Within PBEsol+D3(BJ), neutral As on the Ga site ($\mathrm{As_{Ga}}$) in zinc-blende GaAs (54-atom cell) is found to have a maximum local spin moment of 0.013 μB.
Within DFT (PBEsol), a Ti-on-In substitution ($\mathrm{Ti_{In}}$) in ScInAlN$_3$ in P3m1 (under -1.5% of biaxial strain in the (0001) plane, 1 in 4) is found to have a lattice constant a of 3.075 Å, a c lattice constant of 7.594 Å, a mean distance between the dopant and its 6 nearest neighbours of 2.179 Å and a per-atom volume change ΔV/V$_0$ of -0.904 %.
Experiment gives TiO2 (phase not stated) a formation enthalpy of -218 kcal/mol (291 K, crystalline). Within DFT (PBEsol), TiO$_2$-II is found to have an E$_f$ of -3.12 eV per atom.
PdSeS in P2$_1$/c was studied in DFT (LDA) (remark: doubtful: it includes the strain energy of another functional's geometry), where its E$_f$ equals -0.34 eV per atom.
Within DFT (r2SCAN), an In-on-Zn substitution ($\mathrm{In_{Zn}}$) (next to 4 S) in Cd$_2$Zn$_2$S$_3$Te in P3m1 (12.5% In) is found to have a lattice constant a of 4.136 Å, a c lattice constant of 13.62 Å, a mean distance between the dopant and its 4 nearest neighbours of 2.629 Å and a per-atom volume change ΔV/V$_0$ of 2.613 %.
Within revPBE, a nanosheet of ordered CrI$_{0.5}$Cl$_{2.5}$ is found to have a theoretical band gap of 1.58 eV.
Within DFT (PBE), a film, in (10-10) orientation, of MgCd$_2$Zn$_3$O$_6$ (about 10 Å thick ({11-20} on the underlying hexagonal axes), with Cu for the outermost Cd) is found to have a net spin moment of 0.08 μB per atom.
Within PET-OMat-S (machine-learned potential), rutile CrO$_2$ (100) (8.8 Å film) is found to have a surface energy per unit area of 1.21 J/m^2.
Measurements on FeRh (Pm-3m) find a = 2.997 Å (CsCl, ferromagnetic phase, above about 350 K). B2 FeRh in Pm-3m was studied in DFT (PBEsol), where its lattice constant a equals 2.964 Å, its ρ equals 10.12 g cm⁻³, its mean nearest-neighbour (NN) spacing equals 2.567 Å and its mean Fe–neighbor distance (8 nearest neighbors) equals 2.567 Å.
A nanosheet of Pb$_5$Ge$_3$Se$_8$ was studied in DFT (r2SCAN) (remark: doubtful), where its electron affinity (EA) equals 2.86 eV.
A neutral vacant Se site ($\mathrm{Va_{Se}}$) in Pb$_2$CdS$_2$Se in P-3m1 (24-atom cell) was studied in DFT (PBEsol), where its mean radial shift ⟨Δr⟩ of the defect's first neighbours (negative if inward) equals -0.115 Å and its largest displacement of a host atom equals 0.116 Å.
A film, in (001) orientation, of TiC (about 9 Å thick, with Hf for the outermost Ti) was studied in DFT (PBE), where its DOS within ~0.2 eV of E$_F$ equals 0.189 states/eV per atom.